DFT results

| Compound | Space group | System | Method | Remark | Result |
|---|---|---|---|---|---|
| amorphous Si3N4 with 4.3 NH2 and 4.3 NH per nm² | - | reaction N-H* + Ti(NMe2)4 → N-Ti(NMe2)3* + HNMe2 (Ti(NMe2)4 = tetrakis(dimethylamido)titanium) at a full inhibitor layer of acetylacetone (enol) (bound by Hacac + NH2* → C5H7O2* + NH3; 3.4 per nm²), 1.16 nm² cell | ωB97M-V//r2SCAN+rVV10 | not checked against measurements; from a constrained structure, not a true saddle; its edge-sharing tetrahedra may be unusually reactive; one patch of a glass that a learned potential made; the slab has a lower form | transition-state energy (relative to the separated reactants) 6.29 eV; activation barrier (from the adsorbed state) 7.11 eV; shift of the transition-state energy by the inhibitor (inhibited less uninhibited surface, each at its best site) 6.63 eV |
| Σ67 (972)[-111] symmetric tilt grain boundary in bcc W | - | - | r2SCAN | not checked against measurements | work of separation to the crystal's plain, relaxed faces 4.87 J/m²; work of cleaving the perfect crystal on the boundary's planes 7.49 J/m² |
| gas-phase reaction Sn(OEt)4 + H2S → Sn(OEt)3(SH) + EtOH | - | - | CCSD(T)//PBE0-D3(BJ) | not checked against measurements | reaction enthalpy at 298 K -30.5 kJ/mol |
| Si(100)-(2×1), with one H on each dimer atom | - | reaction Si-H* + SiHCl3 → Si-Cl* + SiH2Cl2, 1.18 nm² cell | ωB97M-V//r2SCAN+rVV10 | r2SCAN+rVV10 missed its lab check on barriers | activation barrier (from the adsorbed state) 1.73 eV; transition-state energy (relative to the separated reactants) 1.35 eV |
| clean molybdenum (110) versus OH-terminated amorphous SiO2 (4.1 OH/nm²) | - | initial uptake of bis(cyclopentadienyl)dihydridomolybdenum after the inhibitor bis(dimethylamino)dimethylsilane (100 Pa; a layer with a one-molecule gap in each cell wherever it stays), precursor at 10 Pa | transition-state theory on r2SCAN+rVV10 (no better than guessing on published processes) | this method missed its lab check on sticking probabilities; first steps on ideal surfaces, not a film's selectivity; one patch of a glass that a learned potential made; the slab has a lower form; this approach missed its lab check on selectivity; uptake on Mo(110) may be too high; uptake on SiO2 is rough | log10 of the uptake rate on Mo(110) over that on SiO2 (150 °C) 27.8; log10 of the uptake rate on Mo(110) over that on SiO2 (250 °C) 23.3; log10 of the uptake rate on Mo(110) over that on SiO2 (350 °C) 20.2 |
| SiO2(101) surface (α-cristobalite) bearing 4.9 OH/nm² as single silanols | - | reaction O-HfBr3* + H2O → O-HfBr2(OH)* + HBr (co-reactant's ligand exchange; following O-H* + HfBr4 → O-HfBr3* + HBr; the grafted Hf is bonded to one O and one OH of the surface), 1.63 nm² cell | transition-state theory on RPBE//r2SCAN+rVV10 | r2SCAN+rVV10 missed its lab check on barriers; the products lie above the transition state | log10 of the rate constant of crossing the barrier in s⁻¹ (from the adsorbed state, 400 °C) 8.8 |
| ferroelectric o-phase (Pca21) Hf0.5Zr0.5O2 (001) layer between two grounded Ti-terminated TiN (111) contacts | - | 8 cation planes thick, ordered alloy, rock-salt TiN strained to fit the film, abrupt single-domain model, polarization counted from cubic fluorite, with Ti in place of all the outermost cations at its top interface, polarized away from the top interface, planes counted from the interface that the polarization points away from | r2SCAN+rVV10 | not checked against measurements; the film became distorted at an interface | density of states at the Fermi level in cation plane 7 0.047 per eV per cation; density of states at the Fermi level in cation plane 8 0.31 per eV per cation |
| silylation channel of the gas-phase TiBr4 + SiHCl3 reaction leading to Ti(SiCl3)Br3 + HBr | - | - | transition-state theory with Eckart tunneling on ωB97M-V//ωB97X-D3(BJ) | not checked against measurements | log10 of the reaction probability per collision (100 °C, high-pressure limit) -32.8; log10 of the reaction probability per collision (200 °C, high-pressure limit) -26.8; log10 of the reaction probability per collision (300 °C, high-pressure limit) -22.9; log10 of the reaction probability per collision (400 °C, high-pressure limit) -20.1 |
| Al(CH3)F_ads on molybdenum (111) | - | - | rev-vdW-DF2 | this method missed its lab check; some starts fell apart, so it may be short-lived | formation energy (against Al(s), CH4(g), HF(g) and H2(g)) -3.01 eV |
| gas-phase ligand exchange Ru(C2H5)Cp(CO)2 + Al(CH3)2Cl → RuCpCl(CO)2 + Al(C2H5)(CH3)2 | - | - | ωB97X-D3(BJ) | - | reaction entropy at 298 K and 1 bar 13.8 J/(mol K); zero-point contribution to the reaction enthalpy -5.0 kJ/mol |
| Mo substituting for Si at the coincidence interface of tetragonal MoSi2(110) with Ti-terminated TiN(111) | - | most stable site, one antisite atom per 0.71 nm², matched at 4:9 surface cells, rotated by 0.1°, TiN strained by 0.9% and 0.6% | r2SCAN | an idealized interface, with no sites tried inside the TiN | Voronoi volume of the Mo antisite atom 14.6 Å³ |
| LiIrIn2 | Fm-3m | - | r2SCAN + Boltzmann transport | this method missed its lab check | electron mean free path at 295 K, as ρλ over the phonon-limited resistivity 10.9 nm; current-weighted electron mean free path at 295 K 11.9 nm |
| monoclinic (P21/c) ZrO2 with Y on 3.12% of the cation sites, Sc on 3.12% of the cation sites and compensating vacancies on 1.56% of the O sites | - | stress-free, one quasi-random Zr30YScO63 cell | LDA | not checked against measurements | shortest edge of the pseudocubic cell 5.099 Å; middle edge of the pseudocubic cell 5.183 Å; longest edge of the pseudocubic cell 5.242 Å |
| beta-gallium sesquioxide | - | Ni dopant on a Ga site, charge -1, spin 1, on the Ga site with 6 O at a mean 2.00 Å, about Cs symmetry, nucleus: O with 2 Ga at 1.80 to 1.90 Å and 1 Ni at 2.03 Å, 2.03 Å from the atom with the most spin, mean of 2 alike | HSE06 | - | principal ¹⁷O hyperfine value (smallest in size) -18.3 MHz; principal ¹⁷O hyperfine value (middle in size) -18.4 MHz; principal ¹⁷O hyperfine value (largest in size) -32.0 MHz; core-polarization part of the isotropic ¹⁷O hyperfine coupling 2.71 MHz |
| gaseous ZnEt(SMe) | - | name: ethyl(methanethiolato)zinc | ωB97M-V without VV10//ωB97X-D3(BJ) | not checked against measurements | mean static electronic polarizability 13.1 Å³ |
| gaseous TaH4⁺ | - | singlet, cation of: tantalum tetrahydride | ωB97X-D3(BJ) | - | zero-point energy 0.722 eV; lowest harmonic wavenumber 626 cm-1; highest harmonic wavenumber 2063 cm-1 |
| SiH4 adsorption on fluorinated monoclinic HfO2(001), bridging F coverage 7.6 nm⁻² | - | coverage 0.95 per nm², intact | RPA@PBEsol//r2SCAN+rVV10 | not checked against measurements; one of several forms of this termination; the surface is metastable, as it has a lower form | adsorption energy (negative if bound) -0.33 eV |
| tetragonal dimolybdenum nitride | I41/amd, #141 | freestanding NW (wire axis ∥ [100], D = 0.46 nm), 6 atoms per repeat, as Mo4N2, 300 K, current along the wire | PBEsol on rescaled r2SCAN geometries | not checked against measurements; run without spin, though it may be magnetic | ballistic conductance (Fermi level shifted by -0.2 eV) 2.96 G₀; ballistic conductance (Fermi level shifted by -0.1 eV) 2.92 G₀; ballistic conductance (Fermi level shifted by +0.1 eV) 2.00 G₀; ballistic conductance (Fermi level shifted by +0.2 eV) 2.00 G₀ |
| Cl-loss channel forming GeCl3⁻ in DEA to gaseous GeCl4 | - | - | r2SCAN-D4//ωB97X-D3(BJ) | not checked against measurements | thermochemical threshold energy at 0 K -0.03 eV |
| step MoCl5* + Si* → MoCl4* + SiCl* on the Si-terminated (112) facet of the tetragonal phase of MoSi2 | - | - | rev-vdW-DF2 | the surface itself rearranges; a lower path, on which other bonds change too, may exist; further bonds break past the saddle | Mo-Cl distance in the transition state (breaking bond) 3.11 Å; Cl-Si distance in the transition state (forming bond) 2.29 Å; magnitude of the transition state's imaginary frequency (rigid slab) 150 cm-1; net Bader charge on the adsorbate in the transition state -1.51 e; zero-point correction to the forward barrier -0.02 eV |
| aqueous [NiI(H2O)5]⁺ | - | octahedral, triplet | B3LYP-D4/C-PCM with 12 explicit outer waters | - | mean bond length from Ni to I 2.859 Å; mean bond length from Ni to water 2.103 Å; number of hydrogen bonds donated to the outer waters 9; number of hydrogen bonds accepted from the outer waters 5 |
| Cu | Fm-3m | solute Mn on the (100) surface, unreconstructed, with the step along [011], on the vicinal (9 -1 1) surface with terraces 11.4 Å wide, one Mn per 7.6 Å of step | r2SCAN+rVV10 on rescaled PBEsol geometries | not checked against measurements; a single point with large forces left, so relaxing it would change the energy | binding energy to the step (from its best terrace site to its best step site, positive if it gathers at steps) -0.06 eV; change in the step energy per length (on moving the Mn from the terrace to the step) 8 meV/Å; log10 of the ratio of its best step site's occupancy to its best terrace site's (dilute Boltzmann estimate at 25 °C) -1.0; log10 of the ratio of its best step site's occupancy to its best terrace site's (dilute Boltzmann estimate at 200 °C) -0.6; log10 of the ratio of its best step site's occupancy to its best terrace site's (dilute Boltzmann estimate at 400 °C) -0.4 |
| gaseous LuH⁺ | - | doublet, cation of: lutetium monohydride | ωB97X-D3(BJ) | - | Lu-H distance 1.836 Å |
| CH4 on θ-TaN(0001) carrying a complete NH overlayer in the lattice sites of the next N layer | - | coverage 1.12 per nm², intact | r2SCAN+rVV10 | an idealized termination | shortest nonbonded distance from adsorbate C to surface H 2.83 Å; largest change in C-H bond length on adsorption 0.002 Å |
| gaseous AlMe(AsH3)⁺ | - | doublet, cation of: (arsine)(methyl)aluminium | ωB97X-D3(BJ) | - | Hirshfeld charge on the Al atom 0.58 e; Hirshfeld charge on the methyl ligand -0.05 e; Hirshfeld charge on the arsine ligand 0.47 e; Hirshfeld spin population on the Al atom 0.74; Hirshfeld spin population on the methyl ligand 0.15; Hirshfeld spin population on the arsine ligand 0.12 |
| polar orthorhombic Hf0.5Zr0.5O2 (space group 29) with cation-site Be at 3.12% and compensating O vacancies on 1.56% of the O sublattice | - | (001) film at 0% biaxial strain, one quasi-random Zr16Hf15BeO63 cell | r2SCAN+rVV10 | - | mean Bader charge of Be 1.76 e; mean Bader charge of Hf 2.73 e; mean Bader charge of Zr 2.69 e; mean Bader charge of O -1.36 e |
| Ta single atom + V_S(top) + V_S(bottom), nearest pair, in free-standing 1T-TiS2 monolayer | - | - | HSE06+rVV10 on r2SCAN+rVV10 geometries | the same calculation in r2SCAN+rVV10 missed its lab check; includes a lasting relaxation of the sheet; the empty opening is metastable; a lower state that displaces an atom of the sheet isn't counted | binding energy (at its deepest site, against the free atom, positive if bound) 7.05 eV; energy relative to an adatom on the pristine sheet (at its deepest site) -0.92 eV |
| hydroxylated monoclinic ZrO2(-111), with 4.5 bridging OH per nm² | - | reaction O-H* + Ru(EtCp)2 → O-Ru(EtCp)* + EtCpH (Ru(EtCp)2 = bis(ethylcyclopentadienyl)ruthenium) at a full inhibitor layer of 3-hexyne (bound by hexyne + H* → C6H11*; 3.0 per nm²), less one molecule per cell,, 1.33 nm² cell, gas at 10 Pa | transition-state theory on r2SCAN+rVV10 | not checked against measurements; the reference layer relaxed to a lower form; with estimated vibrations | log10 of the rate constant of desorption of the gaseous product in s⁻¹ (250 °C) 9.1; log10 of the reaction probability per collision (250 °C) -21.5 |
| clean (0001) facet of Ru | - | reaction Ru(EtCp)2 → C14H17Ru* + H* (by C-H scission; Ru(EtCp)2 = bis(ethylcyclopentadienyl)ruthenium) at a full inhibitor layer of ethanol (bound by EtOH → C2H5O* + ½ H2; 5.7 per nm²), less one molecule per cell,, 1.57 nm² cell, gas at 10 Pa | transition-state theory on rev-vdW-DF2//r2SCAN+rVV10 | not checked against measurements; an unconfirmed saddle; assumes that the H is carried off; the inhibitors move aside, over an unknown barrier; with estimated vibrations | log10 of the net rate per site in s⁻¹, ignoring competing reactions (150 °C) -5.2; log10 of the net rate per site in s⁻¹, ignoring competing reactions (250 °C) -4.5; log10 of the net rate per site in s⁻¹, ignoring competing reactions (350 °C) -4.0 |
| gaseous Cu4(C3F5O2)4 in the saturated vapor over solid Cu4(C3F5O2)4 (C3F5O2 has SMILES O=C([O-])C(F)(F)C(F)(F)F) | - | molecular crystal, space group P-1, 2 formula units per primitive cell, an ordered model of a disordered crystal | r2SCAN+rVV10//rev-vdW-DF2 | the same calculation in rev-vdW-DF2 missed its lab check on differences between like compounds; melting and decomposition are ignored; the crystal's bond lengths may be wrong, to judge by measurements; a very soft mode may overstate the entropy and pressure | mole fraction (at the temperature where the vapor pressure is 1 Torr) 1 |
| monoclinic indium gallium zinc oxide | P2/m, #10 | W dopant on a Ga site, with its cations ordered, in its lowest form at each charge | r2SCAN | one charge would lose its carrier to a band; not checked against measurements | transition level above valence band (+2/+1) 2.15 eV; pressure coefficient of the transition level's height above the valence band (+2/+1) -16 meV/GPa; pressure coefficient of the transition level's depth below the conduction band (+2/+1) 35 meV/GPa |
| splitting of chemisorbed CHCHC into adsorbed CHCC and a hydrogen adatom on Al-terminated Al3Ti(110) | - | - | optB88-vdW//rev-vdW-DF2 | not checked against measurements | reaction energy (each species adsorbed separately) 0.28 eV |